Simulation summary

## pair of neutral S and In atoms in vacuum, pair energy minus the sum of the isolated-atom energies, lowest state found
scalar-relativistic MP2 results
remark: not checked against measurements
interaction energy (0.7 Å apart): 509.2 eV
interaction energy (0.8 Å apart): 303.7 eV
interaction energy (0.9 Å apart): 185.3 eV
interaction energy (1 Å apart): 116.8 eV
interaction energy (1.1 Å apart): 75.58 eV
interaction energy (1.2 Å apart): 49.39 eV

## decomposition of adsorbed RhH(CO) to adsorbed RhH and adsorbed CO on the Rh(111) surface
RPBE//rev-vdW-DF2 results
activation barrier from the adsorbed reactant: 0.19 eV

## titanium(III) nitride (space group Fm3̄m), freestanding (110) thin film (t = 0.45 nm), 3 monolayers
PBEsol on rescaled r2SCAN geometries results
remark: this method missed its lab check on elements' work functions
work function: 3.25 eV

## loss of one H atom from adsorbed CH₃OH to the Al/Rh-terminated RhAl(110) surface, leaving CH₂OH* and H*
harmonic transition-state theory on RPBE//rev-vdW-DF2 results
log10 of the forward rate constant in s⁻¹ (200 °C): 1.6
log10 of the forward rate constant in s⁻¹ (300 °C): 3.4
log10 of the forward rate constant in s⁻¹ (400 °C): 4.7
log10 of the backward rate constant in s⁻¹ (300 °C, per site at unit coverages): 5.5
log10 of the reaction probability per collision from the gas (300 °C): -11.5

## the gas-phase dissociation TeH(SiMe3) → Te(SiMe3) + H
r2SCAN-D4//ωB97X-D3(BJ) results
remark: not checked against measurements
bond dissociation energy at 0 K: 2.70 eV

## perovskite modification of RbTaO₃, stress-free, space group Amm2, pseudocubic axes a ≤ b ≤ c
PBEsol on r2SCAN+rVV10 geometries results
remark: not checked against measurements; one mode may be slightly unstable
mean Born effective charge of O along a: -3.31 e
mean Born effective charge of O along b: -3.18 e
mean Born effective charge of O along c: -3.14 e

## BuNH2 adsorbed on Si(100)-(2×1), with one OH and one H on each dimer, and every OH on the same side of the row, adsorbed without dissociation, 0.85/nm²
r2SCAN+rVV10 results
net Bader charge on the adsorbate: 0.07 e
vacuum level shift on adsorption: -0.15 eV

## gaseous CoCp(CO)(PH3), name: carbonyl(cyclopentadienyl)(phosphine)cobalt
ωB97M-V without VV10//ωB97X-D3(BJ) results
remark: not checked against measurements
mean static electronic polarizability: 18.0 Å³